At the DFT-r2SCAN level, KP2TeO8 (P-3) shows a density of states effective mass for electrons of 1.3 mₑ, a NC (300 K) of 3.7e+19 cm⁻³, an energy separation to the next conduction band of the same spin of 4.46 eV, an E_CBM(opposite spin) − E_CBM of 4.08 eV, a hole eff. mass of 11 mₑ and a hole DOS mass mdh of 13 mₑ.

According to r2SCAN+rVV10, C17H17N3O3 (P-1, no. 2) has a density of states effective mass for electrons of 4.2 mₑ, a NC (300 K) of 2.2e+20 cm⁻³, an energy offset of the second conduction band from the first of 0.10 eV, a hole eff. mass of 7.1 mₑ, a hole DOS mass mdh of 5.4 mₑ and an effective density of states in the valence band at room temperature of 3.1e+20 cm⁻³.

According to r2SCAN+rVV10, Eu4OCl6 (P6_3mc, no. 186) has a density of states effective mass for electrons of 0.28 mₑ, a NC (300 K) of 3.6e+18 cm⁻³, an energy separation to the next conduction band of the same spin of 0.13 eV, an E_CBM(opposite spin) − E_CBM of 0.44 eV, a hole DOS mass mdh of 19 mₑ and an effective density of states in the valence band at room temperature of 2e+21 cm⁻³.

At the DFT-r2SCAN level, SrWON2 (Pmc2_1, no. 26) shows a density of states effective mass for electrons of 0.73 mₑ, a NC (300 K) of 1.6e+19 cm⁻³, an energy offset of the second conduction band from the first of 0.62 eV, a hole eff. mass of 1.3 mₑ, a hole DOS mass mdh of 3.5 mₑ and an effective density of states in the valence band at room temperature of 1.6e+20 cm⁻³.

According to r2SCAN+rVV10, Rb3Ba2PaS6 (C2/m, no. 12) has a density of states effective mass for electrons of 19 mₑ, a NC (300 K) of 2.1e+21 cm⁻³, an energy offset of the second conduction band from the first of 0.16 eV, a hole eff. mass of 2.6 mₑ, a hole DOS mass mdh of 7.1 mₑ and an effective density of states in the valence band at room temperature of 4.8e+20 cm⁻³.

According to DFT-r2SCAN, RbSrCuF6 (Imma, no. 74) has a density of states effective mass for electrons of 12 mₑ, a NC (300 K) of 1.1e+21 cm⁻³, an energy separation to the next conduction band of the same spin of 0.71 eV, a hole eff. mass of 14 mₑ, a hole DOS mass mdh of 16 mₑ and an effective density of states in the valence band at room temperature of 1.6e+21 cm⁻³.

According to r2SCAN+U, SrCa3Mn2O8 (P4mm) has a density of states effective mass for electrons of 1.3 mₑ, a NC (300 K) of 3.8e+19 cm⁻³, an energy separation to the next conduction band of the same spin of 0.01 eV, a hole eff. mass of 1.8 mₑ, a hole DOS mass mdh of 3.3 mₑ and an effective density of states in the valence band at room temperature of 1.5e+20 cm⁻³.

At the r2SCAN+U level, Rb8Fe2O7 (P2_1/c, no. 14) shows a density of states effective mass for electrons of 0.50 mₑ, a NC (300 K) of 8.8e+18 cm⁻³, an energy separation to the next conduction band of the same spin of 0.29 eV, a hole DOS mass mdh of 18 mₑ, an effective density of states in the valence band at room temperature of 1.9e+21 cm⁻³ and a splitting between the top valence band and the next same-spin band of 0.00 eV.

At the r2SCAN+rVV10 level, C12H12Cl3NO2 (P-1) shows a density of states effective mass for electrons of 12 mₑ, a NC (300 K) of 1.1e+21 cm⁻³, an energy offset of the second conduction band from the first of 0.29 eV, a hole eff. mass of 9.0 mₑ, a hole DOS mass mdh of 8.2 mₑ and an effective density of states in the valence band at room temperature of 5.9e+20 cm⁻³.

At the r2SCAN+U level, LaYMo2O8 (I-4, no. 82) shows a density of states effective mass for electrons of 5.5 mₑ, a NC (300 K) of 3.3e+20 cm⁻³, an energy separation to the next conduction band of the same spin of 0.11 eV, a hole eff. mass of 4.7 mₑ, a hole DOS mass mdh of 4.7 mₑ and an effective density of states in the valence band at room temperature of 2.5e+20 cm⁻³.

According to DFT-r2SCAN, TbTmAg2O4 (P-3m1, no. 164) has a density of states effective mass for electrons of 0.63 mₑ, a NC (300 K) of 1.3e+19 cm⁻³, an energy offset of the second conduction band from the first of 1.11 eV, a hole eff. mass of 2.4 mₑ, a hole DOS mass mdh of 11 mₑ and an effective density of states in the valence band at room temperature of 9.6e+20 cm⁻³.

According to r2SCAN+rVV10, SbNH3F6 (C2/c, no. 15) has a density of states effective mass for electrons of 0.98 mₑ, a NC (300 K) of 2.4e+19 cm⁻³, an energy offset of the second conduction band from the first of 0.40 eV, a hole eff. mass of 25 mₑ, a hole DOS mass mdh of 20 mₑ and an effective density of states in the valence band at room temperature of 2.2e+21 cm⁻³.

According to DFT-r2SCAN, Ag3NbO4 (C2/c, no. 15) has a density of states effective mass for electrons of 2.5 mₑ, a NC (300 K) of 1e+20 cm⁻³, an energy offset of the second conduction band from the first of 0.70 eV, a hole eff. mass of 1.9 mₑ, a hole DOS mass mdh of 3.6 mₑ and an effective density of states in the valence band at room temperature of 1.7e+20 cm⁻³.

According to r2SCAN+rVV10, Cs4CaGe3Br12 (Im-3m) has a density of states effective mass for electrons of 1.5 mₑ, a NC (300 K) of 4.8e+19 cm⁻³, an energy offset of the second conduction band from the first of 0.00 eV, a hole eff. mass of 0.24 mₑ, a hole DOS mass mdh of 0.22 mₑ and an effective density of states in the valence band at room temperature of 2.6e+18 cm⁻³.

According to DFT-r2SCAN, Ra(HF2)2 (Fddd, no. 70) has a density of states effective mass for electrons of 0.52 mₑ, a NC (300 K) of 9.4e+18 cm⁻³, an energy offset of the second conduction band from the first of 1.83 eV, a hole eff. mass of 10 mₑ, a hole DOS mass mdh of 15 mₑ and an effective density of states in the valence band at room temperature of 1.4e+21 cm⁻³.

According to DFT-r2SCAN, TlAlSn2F8 (P-1) has a density of states effective mass for electrons of 2.0 mₑ, a NC (300 K) of 7.2e+19 cm⁻³, an energy offset of the second conduction band from the first of 0.70 eV, a hole eff. mass of 1.8 mₑ, a hole DOS mass mdh of 5.2 mₑ and an effective density of states in the valence band at room temperature of 3e+20 cm⁻³.